{"compound": "CsYMnBr6", "space_group": "P312", "system": "(11-20) surface, 14.0 Å film", "method": "PBEsol", "net moment [μB/atom]": 0.6}
{"compound": "orthorhombic MnNi", "space_group": "#51", "method": "PBEsol", "net moment [μB/atom]": 0.2}
{"compound": "BaAgCuSb2", "system": "thin film exposing the (100) face, about 7 Å thick (on the ordered crystal's own axes), with Co for the outermost Cu", "method": "HSE06", "net moment [μB/atom]": 0.2}
{"compound": "ScCo4Sb2", "space_group": "P42/mnm", "method": "PBEsol", "net moment [μB/atom]": 0.4}
{"compound": "WVO4", "space_group": "Pbcn", "system": "(010) surface, 16.6 Å film", "method": "MGGAC", "remark": "not the ground state; doubtful: the cells may be in different spin or electronic states, so their differences needn't come from the stated change", "net moment [μB/atom]": 0.4}
{"compound": "tetragonal TaCo4Ga3", "space_group": "#139", "method": "PBEsol+SOC", "net moment [μB/atom]": 0.3}
{"compound": "Ti3Pd3Ge2Si", "system": "thin film exposing the (10-10) face, about 11 Å thick (on the ordered crystal's own axes), with Sn for the outermost Ge", "method": "PBEsol", "net moment [μB/atom]": 0.1}
{"compound": "FeAsO4", "space_group": "Pmn21", "system": "(100) surface, 8.7 Å film", "method": "HSE06", "remark": "not the ground state", "net moment [μB/atom]": 0.8}
{"compound": "inverse Heusler Fe2CoSi(110)", "system": "3.9 Å film", "method": "r2SCAN", "net moment [μB/atom]": 1.8}
{"compound": "WCr2", "space_group": "I4/mmm", "system": "(001) surface, 4.4 Å film", "method": "SCAN+rVV10", "net moment [μB/atom]": 2.0}
{"compound": "KLa2MnO5", "space_group": "Immm", "method": "PBEsol", "net moment [μB/atom]": 0.4}
{"compound": "hexagonal iron (Fe)", "space_group": "#191", "method": "r2SCAN", "net moment [μB/atom]": 2.6, "experiment": "Fe (bcc α): saturation moment per atom 2.2 μB"}